DFT results

According to GGA-PBEsol, YSc2InN4 [Cmmm] (+1% biaxial strain in the (001) plane) has a frequency of the lowest Γ-point optical mode (negative values denote imaginary frequencies) of 106.9 cm⁻¹.

According to HSE, ZnO2 [Pa-3] (+3% isotropic strain within the (001) plane) has a volume per atom of 10.0 Å³ per atom.